full-Heusler LuPd2Sn
functional: DFT-LDA
enthalpy of formation: -0.9 eV per atom

AlInS5Te in P1
functional: DFT-LDA
remark: doubtful
hole effective mass m_h* harmonically averaged over directions: 1.611 m0

CdPb4S3Se2 in I4mm, biaxially strained by +2.25% in the (110) plane, cell otherwise fixed
functional: HSE06 hybrid DFT
calculated smallest direct gap: 1.263 eV
energy relative to the unstrained structure: 8.396 meV per atom
avg. in-plane stress (+ = tension): 2.000 GPa

ordered Ba0.25Sr0.75O in Pm-3m
functional: rigid-ion Morse (force field)
cell volume per atom: 18 Å^3/atom

BaCa2O6Se in R-3
functional: DFT (PBEsol)
ε_s: 14

Br2CdClRb in P21/m
functional: DFT-LDA
conduction-band effective mass: 0.33 m0

In6ScZr in P4/mmm
functional: MS2
electronic density of states near the Fermi level (within about 0.2 eV): 0.393 states/eV per atom

YZnAs in P-6m2
functional: DFT (PBEsol)
remark: without LO-TO splitting
highest Γ-point phonon frequency: 250 cm^-1

ordered PdAl1.75In0.25 in P-43m
functional: TPSS
remark: doubtful: it includes the strain energy of another functional's geometry
enthalpy of mixing ΔH_mix from the Fm-3m end members PdAl2 and PdIn2: 22.34 meV per atom

Sr4CaS5 in I4/mmm
functional: mBEEF
remark: doubtful
conduction-band effective mass: 0.45 m0

YInGaAlSb4 in Pm
functional: DFT (PBEsol)
remark: without LO-TO splitting
highest Γ-point phonon frequency: 300 cm^-1

BeBrI3Na2 in Cm, keeping the BeAg2I3Br lattice
functional: HSE06 hybrid DFT
calculated band gap: 4.8 eV

AgAuS in P21/m, +2% (100) biaxial strain
functional: r2SCAN+rVV10
cell volume per atom: 22 Å^3/atom

C2Ge2Si3 in R3m, P = 4 GPa
functional: MACE-MPA-0 (machine-learned potential)
remark: without LO-TO splitting
highest Γ-point phonon frequency: 704 cm^-1

Sn2HfSiO6 in R3
functional: sX-LDA
calculated smallest direct gap: 3.759 eV
hole effective mass m_h* harmonically averaged over directions: 0.441 m0

MnNbO6V in P1, keeping the CuNbVO6 lattice
functional: r2SCAN meta-GGA
net magnetic moment μ: 0.6 μB/atom

Sn2Ge7Si in P1
functional: HSE06 hybrid DFT
conduction-band effective mass: 0.03 m0

Ba3NiO4 in R-3c, ε = +2.4% along [11-20], all other strain components zero
functional: r2SCAN meta-GGA
softest optical mode frequency at q = 0 (negative if unstable): -508.6 cm^-1

CGe8Si7 in R3m
functional: DFT (PBEsol)
B_0: 85 GPa

AtCu in F-43m
functional: DFT (PBEsol)
remark: without LO-TO splitting
highest Γ-point phonon frequency: 130 cm^-1

LaCuO2 in P63/mmc
functional: PET-MAD-S 1.6 (machine-learned potential)
C44: 12.14 GPa
ν_VRH: 0.381

As3Be2PPbSn in P1
functional: HSE06 hybrid DFT
enthalpy of mixing ΔH_mix from the C2 end members Be2Sn2PAs3 and Be2Pb2PAs3: 1.251 meV per atom

RbLiGeF6 in P312
functional: DFT (PBEsol)
softest optical mode frequency at q = 0 (negative if unstable): 64.43 cm^-1
mean electronic dielectric constant ε_∞: 1.938
long-wavelength index of refraction (isotropic average): 1.392
linear birefringence (e-ray index minus o-ray index): -0.005

AsITe in P3m1
functional: r2SCAN+rVV10
cell volume per atom: 32 Å^3/atom

Cu2GaSe4Y in I-42m
functional: DFT (PBEsol)
remark: without LO-TO splitting
highest Γ-point phonon frequency: 247 cm^-1

In3GaSeS3 in Pm
functional: HSE06 hybrid DFT
calculated smallest direct gap: 2.528 eV

AlB3Sb3As in Pm
functional: HLE17
electronic density of states near the Fermi level (within about 0.2 eV): 0.019 states/eV per atom

Fe3GaPb2 in P6/mmm
functional: DFT (PBEsol)
polycrystalline transverse sound velocity: 2.134 km/s
θ_D from the mean sound velocity: 273.7 K

In3Ti in I4/mmm
functional: r2SCAN meta-GGA
crystal density: 7.752 g/cm³
mean distance to the closest neighbouring atom: 2.960 Å
lattice constant a: 4.187 Å
c: 9.589 Å
avg. NN distance at the In site (12 neighbors): 3.109 Å

AlGaLa in C2/m
functional: MACE-MPA-0 (machine-learned potential)
cell volume per atom: 24 Å^3/atom

AlMnSn in Pnma, -1.6% (001) biaxial strain
functional: HSE06 hybrid DFT
maximum distance from Mn to its first-shell neighbors: 3.273 Å
out-of-plane strain normal to (001): 1.805 %

InLaLi2O4 in I-42m
functional: GAM
calculated band gap: 3.1 eV